Calculations on 2H delafossite copper aluminum oxide with DD-r2SCANH yield a calculated max. energy gap near EF of 3.974 eV and a calculated HOMO-LUMO gap of 3.974 eV. Calculations on the point defect Ru_{Ir} (site 2 of 2) in Ti5Ir3 (P4/mmm, No. 123) (1-in-12 replacement) with r2SCAN yield a density of states within about 0.4 eV of the Fermi energy of 0.616 states/eV per atom.